theta-aluminum oxide, N$_{\mathrm{O}}$-Vac$_{\mathrm{Al}}$ complex, charge 0, spin 1, on the Al site with 4 O at a mean 1.77 Å and the O site with 3 Al at a mean 1.83 Å, about Cs symmetry | HSE06 | net spin magnetization summed over all Al sites 0.06 electrons | net spin magnetization summed over all N sites 1.41 electrons | net spin magnetization summed over all O sites 0.54 electrons
wurtzite aluminum nitride in P6$_3$mc, Hg$_{\mathrm{Al}}$ defect, q = +1, S = 1, approx. Cs point group | DD-PBE0 on HSE06 geometries | net spin magnetization summed over all Al sites 0.01 electrons | net spin magnetization summed over all Hg sites 0.17 electrons | net spin magnetization summed over all N sites 1.81 electrons